First-principles data

- amorphous InGaZnO4 with 6.9 OH per nm², surface Ga atom (bonded to 4 O, and to N of the adsorbate; 0.8 Å below the adsorbate-free surface's top heavy atom; one of 2 alike) beside intact adsorbed ZrCp(NMe2)3, coverage 0.86 per nm²: PBEsol ΔSCF on r2SCAN+rVV10 geometries (remark: its lab check passed, but had no case like this; one small patch, and a learned potential made the glass; the surface is metastable, as it has a lower form; its calibration, in a metal, may not carry over; at best metastable, as a reacted form is lower) Ga 2p3/2 binding energy (referenced to the vacuum level of the adsorbate-free surface, calibrated to one measured line) 1121.72 eV